First-principles data

At the ωB97X-D3(BJ) level, gaseous W(SiMe3)F5⁺ (doublet, rearranged, cation of: pentafluoro(trimethylsilyl)tungsten) shows a net Hirshfeld charge on the W atom of 1.06 e, a Hirshfeld q_min(F) of -0.12 e, a maximum F partial atomic charge (Hirshfeld) of -0.10 e, a Hirshfeld spin population on the W atom of 0.78, a least positive Hirshfeld spin population of any fluorine atom of 0.01 and a maximum Hirshfeld spin population on a single F atom of 0.07.

At the ωB97X-D3(BJ) level, gaseous WH2⁻ (sextet, anion of: tungsten dihydride) shows a net Hirshfeld charge on the W atom of -0.43 e, a Hirshfeld net atomic charge on each hydrogen of -0.28 e, a Hirshfeld spin population on the W atom of 4.86 and a Hirshfeld spin population per H atom of 0.07.

At the ωB97X-D3(BJ) level, gaseous WO2F⁺ (singlet, cation of: fluorodioxotungsten) shows a net Hirshfeld charge on the W atom of 1.42 e, a Hirshfeld net atomic charge on each oxygen of -0.17 e and a net Hirshfeld charge on the F atom of -0.09 e.

At the ωB97X-D3(BJ) level, gaseous WCl5(NCMe)⁺ (singlet, cation of: (acetonitrile)pentachlorotungsten) shows a net Hirshfeld charge on the W atom of 0.63 e, a Hirshfeld q_min(Cl) of -0.01 e, a maximum Cl partial atomic charge (Hirshfeld) of 0.08 e and a Hirshfeld charge on the acetonitrile ligand of 0.33 e.

According to ωB97X-D3(BJ), gaseous WF2Cl⁺ (triplet, cation of: chlorodifluorotungsten) (remark: a ground state's spin is unsure) has a net Hirshfeld charge on the W atom of 1.06 e, a Hirshfeld net atomic charge on each fluorine of -0.07 e, a net Hirshfeld charge on the Cl atom of 0.09 e, a Hirshfeld spin population on the W atom of 1.80, a Hirshfeld spin population per F atom of 0.02 and a Hirshfeld spin population on the Cl atom of 0.17.

At the ωB97X-D3(BJ) level, gaseous W(CO)2(PH3)⁻ (doublet, anion of: dicarbonyl(phosphine)tungsten) shows a net Hirshfeld charge on the W atom of -0.25 e, a Hirshfeld charge on each CO ligand of -0.36 e, a Hirshfeld partial charge on the phosphine ligand of -0.03 e, a Hirshfeld spin population on the W atom of 0.94, a Hirshfeld spin population per carbonyl ligand of 0.01 and a Hirshfeld spin population on the PH₃ ligand of 0.04.

At the ωB97X-D3(BJ) level, gaseous WF5(NCO) (name: pentafluoro(isocyanato)tungsten) shows a net Hirshfeld charge on the W atom of 0.97 e, a Hirshfeld net atomic charge on each fluorine of -0.17 e and a Hirshfeld charge on the isocyanato ligand of -0.11 e.

According to ωB97X-D3(BJ), gaseous W(NtBu)(NMe2)⁻ (triplet, anion of: (tert-butylimido)(dimethylamido)tungsten) (remark: a ground state's spin is unsure) has a net Hirshfeld charge on the W atom of -0.10 e, a Hirshfeld charge on the NtBu ligand of -0.53 e, a Hirshfeld charge on the NMe2 ligand of -0.37 e, a Hirshfeld spin population on the W atom of 2.03, a net spin on the NC(CH₃)₃ ligand by Hirshfeld partitioning of -0.06 and a Hirshfeld spin population on the dimethylamido ligand of 0.03.

According to ωB97X-D3(BJ), gaseous WEtCl5⁻ (doublet, anion of: pentachloro(ethyl)tungsten) has a net Hirshfeld charge on the W atom of 0.46 e, a Hirshfeld charge on the ethyl group of -0.23 e, a Hirshfeld q_min(Cl) of -0.29 e, a maximum Cl partial atomic charge (Hirshfeld) of -0.22 e, a Hirshfeld spin population on the W atom of 0.78 and a spin population (Hirshfeld) of the ethyl fragment of 0.01.

At the ωB97X-D3(BJ) level, gaseous WCl5(C2H4)⁻ (triplet, anion of: pentachloro(ethylene)tungsten) shows a net Hirshfeld charge on the W atom of 0.36 e, a Hirshfeld q_min(Cl) of -0.30 e, a maximum Cl partial atomic charge (Hirshfeld) of -0.26 e, an ethylene ligand charge (Hirshfeld) of 0.00 e, a Hirshfeld spin population on the W atom of 1.48 and a least positive Hirshfeld spin population of any chlorine atom of 0.07.

According to ωB97X-D3(BJ), gaseous WH2Cl2⁺ (doublet, cation of: dichlorodihydridotungsten) has a net Hirshfeld charge on the W atom of 0.74 e, a Hirshfeld net atomic charge on each hydrogen of 0.00 e, a Hirshfeld net atomic charge on each chlorine of 0.13 e, a Hirshfeld spin population on the W atom of 0.94, a Hirshfeld spin population per H atom of 0.02 and a Hirshfeld spin population per Cl atom of 0.01.

According to ωB97X-D3(BJ), gaseous WO(OH)2⁻ (doublet, anion of: dihydroxooxotungsten) has a net Hirshfeld charge on the W atom of 0.09 e, a charge from Hirshfeld population analysis on the lone O bound to the central W of -0.47 e, a Hirshfeld q(OH) per ligand of -0.31 e, a Hirshfeld spin population on the W atom of 0.93, a Hirshfeld ρs of the terminal O at the central W of -0.02 and a ρ_spin per OH ligand (Hirshfeld) of 0.05.

According to ωB97X-D3(BJ), gaseous WO2⁺ (doublet, cation of: tungsten dioxide) has a net Hirshfeld charge on the W atom of 1.32 e, a Hirshfeld net atomic charge on each oxygen of -0.16 e, a Hirshfeld spin population on the W atom of 1.03 and a Hirshfeld spin population per O atom of -0.02.

At the ωB97X-D3(BJ) level, gaseous WF6⁺ (doublet, cation of: tungsten hexafluoride) shows a net Hirshfeld charge on the W atom of 1.17 e, a Hirshfeld q_min(F) of -0.08 e, a maximum F partial atomic charge (Hirshfeld) of 0.19 e, a Hirshfeld spin population on the W atom of 0.01, a least positive Hirshfeld spin population of any fluorine atom of 0.00 and a maximum Hirshfeld spin population on a single F atom of 0.98.

At the ωB97X-D3(BJ) level, gaseous WOCl3⁻ (triplet, anion of: trichlorooxotungsten) shows a net Hirshfeld charge on the W atom of 0.38 e, a net Hirshfeld charge on the O atom of -0.40 e, a Hirshfeld q_min(Cl) of -0.35 e, a maximum Cl partial atomic charge (Hirshfeld) of -0.32 e, a Hirshfeld spin population on the W atom of 1.63 and a Hirshfeld spin population on the O atom of 0.01.

At the ωB97X-D3(BJ) level, gaseous WCl5(OMe2)⁻ (triplet, anion of: pentachloro(dimethyl ether)tungsten) shows a net Hirshfeld charge on the W atom of 0.35 e, a Hirshfeld q_min(Cl) of -0.34 e, a maximum Cl partial atomic charge (Hirshfeld) of -0.22 e, a Hirshfeld charge on the dimethyl ether ligand of 0.09 e, a Hirshfeld spin population on the W atom of 1.57 and a least positive Hirshfeld spin population of any chlorine atom of 0.06.